Calculated properties

formula  symmetry  method  bulk modulus [GPa]
trigonal C<sub>5</sub>Si<sub>3</sub>TiW  P3m1  SevenNet-l3i5 (machine-learned potential)  196